First-principles data

Crystal, Space group, System, Method, Remark, Result, lab value
Pb2CdSn3S6, C2/m, -, r2SCAN-L, -, reciprocal of the direction-averaged inverse hole effective mass 0.204 m0; median of the optical transition energies 2.818 eV, -
anatase TiO2, I41/amd, +2.25% shear strain between [001] and [100], GLLB-SC, -, reciprocal of the direction-averaged inverse hole effective mass 1.872 m0, "unstrained TiO2 (anatase, I41/amd): hole mass 0.8 m_e"
tetragonal zircon bismuth vanadate, I4₁/amd, -, DFT-r2SCAN, -, reciprocal of the direction-averaged inverse hole effective mass 0.770 m0; shear modulus (VRH average) 37.71 GPa; isotropic Young's modulus in the Voigt–Reuss–Hill (VRH) scheme 102.8 GPa; elastic stiffness constant C11 208.8 GPa; elastic stiffness constant C12 46.97 GPa, -
TiSeO, P31, -, TASK, doubtful, reciprocal of the direction-averaged inverse hole effective mass 2.164 m0, -
C₄H₉N₅, C2/c, biaxially strained by -1% in the (001) plane, DFT-r2SCAN, doubtful, reciprocal of the direction-averaged inverse hole effective mass 3.670 m0, -
Cd₅ZnSTe₅, P3m1, -, DFT-PBEsol, -, reciprocal of the direction-averaged inverse hole effective mass 0.155 m0, -
Sn2Sb2Te5, P-3m1, -, MVS, -, reciprocal of the direction-averaged inverse hole effective mass 0.120 m0, -
LiICl₂, P6₃/mmc, at 0.5 GPa, rSCAN, -, reciprocal of the direction-averaged inverse hole effective mass 0.875 m0, -
sodium tantalate (NaTaO₃), Pnma, at 3 GPa, DFT-r2SCAN, -, reciprocal of the direction-averaged inverse hole effective mass 2.432 m0, -
Mg4Ge3Se5Te2, R3m, -3% biaxial strain in the (0001) plane, DFT-r2SCAN, -, reciprocal of the direction-averaged inverse hole effective mass 0.957 m0; strain energy 16.48 meV atom⁻¹; half-trace of the in-plane stress tensor (compression negative) -3.958 GPa, -
C4H12CdI2N4Se4, Fdd2, -, DFT (LDA), -, reciprocal of the direction-averaged inverse hole effective mass 2.226 m0, -
BaHfSb₂O₈, P3̄m1, -, AM05, -, reciprocal of the direction-averaged inverse hole effective mass 2.391 m0, -
SrTiAs₂O₈, C2/c, in the SrTiP₂O₈ lattice, DFT-PBEsol, doubtful, reciprocal of the direction-averaged inverse hole effective mass 1.387 m0, -
PbHOBr, P63mc, -, MGGAC, -, reciprocal of the direction-averaged inverse hole effective mass 1.660 m0, -
MgCd2Te3, Cc, -0.5% uniaxial strain along [010], DFT (LDA), -, reciprocal of the direction-averaged inverse hole effective mass 0.259 m0, -
CsLuCl₂Br₂, R3m, at 1 GPa, DFT-r2SCAN, doubtful, reciprocal of the direction-averaged inverse hole effective mass 2.283 m0, -